Calculated properties

| Formula | Symmetry | System | Method | Remark | Result |
|---|---|---|---|---|---|
| N at the (20-21)[1-210] symmetric tilt grain boundary in hcp Ru | - | interstitial, 1.39 solute atoms per nm² | DFT-r2SCAN | - | shortest N–Ru interatomic distance 2.03 Å; Bader charge of the N solute -1.09 e; segregation-induced normal expansion of the grain boundary, relative to the undecorated boundary 0.07 Å |
| N at the Σ75 (3 -4 0)/(2 -11 10) 52.2° asymmetric GB in CsCl-type RuAl | - | lowest arrangement found, 3.0 solute atoms per nm² | DFT-r2SCAN | the solute changed the boundary's structure; a lower structure may exist | shortest N–Ru interatomic distance 1.93 Å; mean net atomic charge of the N solutes from Bader analysis -1.48 e; mean atomic volume of the N solutes from Voronoi tessellation 9.4 Å^3 |
| Ru2Al3 | I4/mmm | diffusion of interstitial N, at the top of the highest barrier on the 3D diffusion pathway, 2 Ru and 2 Al neighboring N | DFT-r2SCAN | - | minimum N-Ru distance 1.87 Å; minimum N-Al distance 1.90 Å; separation of the nitrogen atom from the closest ideal N-neighboring ruthenium lattice site 1.63 Å; nitrogen hopping distance 1.46 Å |